Computed values

We ran ωB97M-V/SMD//B3LYP-D4 on the aqueous cleavage of the Ge-Ge bond of Ge(OH)2-Ge on an edge of a ten-atom cage cut from germanium and capped with H, as on a (100) face (a cluster model of germanium) by HF (3 further explicit waters, etchant at 1 mol/L, associative path) (remark: this method missed its lab check; the change with temperature is unreliable; ωB97M-V's barriers for Ge and SiGe are far above those from measured etch rates) and found that its ΔG‡(80 °C, largest rise from reactants or any earlier minimum) is 132.6 kJ mol⁻¹ and its per-bond log10 TST rate (rate in s⁻¹) for 1 M etchant at T = 80 °C is -6.7.
When Hf–N bond breaking by HF(aq) aided by H3O⁺(aq) at an oxidized hafnium nitride surface (cluster model: Hf(OH)3-NH2) (pathway with the new ligand coordinating to the metal first, 3 additional explicit waters, preformed etchant complex at 1 mol/L) is calculated with ωB97M-V/SMD//B3LYP-D4 (remark: this method missed its lab check; the change with temperature is unreliable; the metal has fewer neighbors than in many solids, so may react far more easily than its film; the metal may hold too few waters; ωB97M-V's barriers on metals are below measured ones), the ΔG‡(80 °C, largest rise from reactants or any earlier minimum) is 57.3 kJ mol⁻¹ and the per-bond log10 TST rate (rate in s⁻¹) for 1 M preassociated etchant at T = 80 °C is 4.4.
When aqueous-phase Ge–Si bond scission by HF2⁻ in the Ge(OSiH3)3-SiH3 model cluster for SiGe under native oxide (3 extra explicit H2O, [etchant] = 1 M, associative pathway) is calculated with ωB97M-V/SMD//B3LYP-D4 (remark: this method missed its lab check; the change with temperature is unreliable; B3LYP-D4 and ωB97M-V disagree, so the saddle may be misplaced; ωB97M-V's barriers for Ge and SiGe are far above those from measured etch rates), the ΔG‡(80 °C, largest rise from reactants or any earlier minimum) is 176.4 kJ mol⁻¹ and the per-bond log10 TST rate (rate in s⁻¹) for 1 M etchant at T = 80 °C is -13.2.
We ran ωB97M-V/SMD//B3LYP-D4 on the aqueous cleavage of the B-O bond of [B(OH)2F-OSiH3]⁻ (a cluster model of borosilicate glass) by acid hydrolysis with H3O⁺ (dissociative mechanism, 3 additional explicit waters, etchant concentration 1 mol/L) (remark: this method missed its lab check; the change with temperature is unreliable) and found that its ΔG‡(80 °C, largest rise from reactants or any earlier minimum) is 33.5 kJ mol⁻¹, its per-bond log10 TST rate (rate in s⁻¹) for 1 M etchant at T = 80 °C is 7.9, its ΔG‡(160 °C, largest rise from reactants or any earlier minimum) is 48.4 kJ mol⁻¹ and its per-bond log10 TST rate (rate in s⁻¹) for 1 M etchant at T = 160 °C is 7.1.
We ran ωB97M-V/SMD//B3LYP-D4 on the aqueous cleavage of the Si-C bond of SiF3-CH3 (a cluster model of a low-k organosilicate) by acid hydrolysis with H3O⁺ (3 further explicit waters, etchant at 1 mol/L, associative path) (remark: this method missed its lab check; the change with temperature is unreliable; probably too high, as the hydronium must stay beside the bond) and found that its ΔG‡(80 °C, largest rise from reactants or any earlier minimum) is 196.9 kJ mol⁻¹, its per-bond log10 TST rate (rate in s⁻¹) for 1 M etchant at T = 80 °C is -16.3, its ΔG‡(160 °C, largest rise from reactants or any earlier minimum) is 213.9 kJ mol⁻¹ and its per-bond log10 TST rate (rate in s⁻¹) for 1 M etchant at T = 160 °C is -12.8.
We ran ωB97M-V/SMD//B3LYP-D4 on the wet chemical oxidation of the Ge-Si bond in SiGe (cluster model GeHF2-SiH3) by aqueous H2O2 (3 additional explicit water molecules, 1 M etchant, stepwise oxidation) (remark: this method missed its lab check; the change with temperature is unreliable; ωB97M-V's barriers for Ge and SiGe are far above those from measured etch rates) and found that its ΔG‡(80 °C, largest rise from reactants or any earlier minimum) is 96.4 kJ mol⁻¹ and its per-bond log10 TST rate (rate in s⁻¹) for 1 M etchant at T = 80 °C is -1.4.
We ran ωB97M-V/SMD//B3LYP-D4 on the aqueous cleavage of the Ge-F bond of [GeF5-F]²⁻ by water (3 further explicit waters, in pure water, dissociative path) (remark: this method missed its lab check; the change with temperature is unreliable; continuum solvation is poor at so high a charge) and found that its ΔG‡(80 °C, largest rise from reactants or any earlier minimum) is 101.8 kJ mol⁻¹, its log10 of the per-bond transition state theory rate in s⁻¹ at 80 °C in pure H2O is -2.2, its ΔG‡(160 °C, largest rise from reactants or any earlier minimum) is 113.6 kJ mol⁻¹ and its log10 of the per-bond transition state theory rate in s⁻¹ at 160 °C in pure H2O is -0.7.
When aqueous Si-N bond scission in Si(NHSiH3)3-NH2 (a cluster representing silicon nitride) by H3PO4 in the presence of H3O⁺ (3 more waters included explicitly, 1 mol dm⁻³ etchant with its components already associated, proceeds associatively) is calculated with ωB97M-V/SMD//B3LYP-D4 (remark: this method missed its lab check; the change with temperature is unreliable; ωB97M-V's Si-N barriers are far below those from measured etch rates), the ΔG‡(80 °C, largest rise from reactants or any earlier minimum) is 15.1 kJ mol⁻¹, the per-bond log10 TST rate (rate in s⁻¹) for 1 M preassociated etchant at T = 80 °C is 10.6, the ΔG‡(160 °C, largest rise from reactants or any earlier minimum) is 20.1 kJ mol⁻¹ and the per-bond log10 TST rate (rate in s⁻¹) for 1 M preassociated etchant at T = 160 °C is 10.5.
We ran ωB97M-V/SMD//B3LYP-D4 on the aqueous cleavage of the B-O bond of [B(OH)3-OSiH3]⁻ (a cluster model of borosilicate glass) by acid hydrolysis with H3O⁺ (dissociative mechanism, 3 additional explicit waters, etchant concentration 1 mol/L) (remark: this method missed its lab check; the change with temperature is unreliable) and found that its ΔG‡(80 °C, largest rise from reactants or any earlier minimum) is 32.9 kJ mol⁻¹, its per-bond log10 TST rate (rate in s⁻¹) for 1 M etchant at T = 80 °C is 8.0, its ΔG‡(160 °C, largest rise from reactants or any earlier minimum) is 33.3 kJ mol⁻¹ and its per-bond log10 TST rate (rate in s⁻¹) for 1 M etchant at T = 160 °C is 8.9.
We ran ωB97M-V/SMD//B3LYP-D4 on the aqueous cleavage of the Si-O bond of Si(C2H5)(OH)2-OSiH3 (a cluster model of a low-k film or a silane's monolayer) by water (helped by H3PO4) (3 extra explicit H2O, [etchant] = 1 M, associative pathway) (remark: this method missed its lab check; the change with temperature is unreliable) and found that its ΔG‡(80 °C, largest rise from reactants or any earlier minimum) is 113.4 kJ mol⁻¹, its per-bond log10 TST rate (rate in s⁻¹) for 1 M etchant at T = 80 °C is -3.9, its ΔG‡(160 °C, largest rise from reactants or any earlier minimum) is 132.4 kJ mol⁻¹ and its per-bond log10 TST rate (rate in s⁻¹) for 1 M etchant at T = 160 °C is -3.0.
When the aqueous cleavage of the In-N bond of In(OH)F(H2O)-NHIn(OH)2(H2O) (a cluster model of InN) by water (3 further explicit waters, in pure water, hydrolysis) is calculated with ωB97M-V/SMD//B3LYP-D4 (remark: this method missed its lab check; the change with temperature is unreliable; the metal has fewer neighbors than in many solids, so may react far more easily than its film; the metal may hold too few waters; ωB97M-V's barriers on metals are below measured ones; forms with a further bridge, which can be much lower, were left out), the ΔG‡(80 °C, largest rise from reactants or any earlier minimum) is 68.0 kJ mol⁻¹, the log10 of the per-bond transition state theory rate in s⁻¹ at 80 °C in pure H2O is 2.8, the ΔG‡(160 °C, largest rise from reactants or any earlier minimum) is 69.0 kJ mol⁻¹ and the log10 of the per-bond transition state theory rate in s⁻¹ at 160 °C in pure H2O is 4.6.
We ran ωB97M-V/SMD//B3LYP-D4 on Ge–H bond oxidation in GeH(GeH3)2-H (Ge cluster model) by aqueous HO2⁻ (no further explicit waters, etchant at 1 mol/L, one-step oxidation) (remark: this method missed its lab check; the change with temperature is unreliable; B3LYP-D4 and ωB97M-V disagree, so the saddle may be misplaced; probably too high, as this functional overestimates saddles with a long O-O bond; with so few waters the separated reactants lie too high, so the etchant seems too reactive; ωB97M-V's barriers for Ge and SiGe are far above those from measured etch rates) and found that its ΔG‡(80 °C, largest rise from reactants or any earlier minimum) is 119.6 kJ mol⁻¹ and its per-bond log10 TST rate (rate in s⁻¹) for 1 M etchant at T = 80 °C is -4.8.
We ran ωB97M-V/SMD//B3LYP-D4 on the aqueous cleavage of the Si-O bond of Si(OSi(OH)3)2(OH)-OSi(OH)3 (a cluster model of SiO2) by HF2⁻ (3 extra explicit H2O, [etchant] = 1 M, associative pathway) (remark: this method missed its lab check; the change with temperature is unreliable) and found that its ΔG‡(80 °C, largest rise from reactants or any earlier minimum) is 56.6 kJ mol⁻¹ and its per-bond log10 TST rate (rate in s⁻¹) for 1 M etchant at T = 80 °C is 4.5.
When the scission of the Si-N bond of Si(NH2)2F-NH2 (a Si3N4 model cluster) by HF2⁻ in aqueous solution (3 extra explicit H2O, [etchant] = 1 M, associative pathway) is calculated with ωB97M-V/SMD//B3LYP-D4 (remark: this method missed its lab check; the change with temperature is unreliable; ωB97M-V's Si-N barriers are far below those from measured etch rates), the ΔG‡(80 °C, largest rise from reactants or any earlier minimum) is 48.9 kJ mol⁻¹ and the per-bond log10 TST rate (rate in s⁻¹) for 1 M etchant at T = 80 °C is 5.6.
We ran ωB97M-V/SMD//B3LYP-D4 on the aqueous cleavage of the Ge-Te bond of GeH2(OH)-TeGeH3 (a cluster model of GeTe) by HF (3 further explicit waters, etchant at 1 mol/L, associative path) (remark: this method missed its lab check; the change with temperature is unreliable) and found that its ΔG‡(80 °C, largest rise from reactants or any earlier minimum) is 74.2 kJ mol⁻¹ and its per-bond log10 TST rate (rate in s⁻¹) for 1 M etchant at T = 80 °C is 1.9.
We ran ωB97M-V/SMD//B3LYP-D4 on the wet-etch step in which aqueous NH2OH, reacting through its O, breaks the Sn-O bond of Sn(OH)3-OSn(OH)3 (cluster model for SnO2) (extra explicit waters: 3, etchant: 1 M, path: new group binds to the metal first) (remark: this method missed its lab check; the change with temperature is unreliable; the metal has fewer neighbors than in many solids, so may react far more easily than its film; the metal may hold too few waters; ωB97M-V's barriers on metals are below measured ones; forms with a further bridge, which can be much lower, were left out) and found that its ΔG‡(80 °C, largest rise from reactants or any earlier minimum) is 54.1 kJ mol⁻¹ and its per-bond log10 TST rate (rate in s⁻¹) for 1 M etchant at T = 80 °C is 4.9.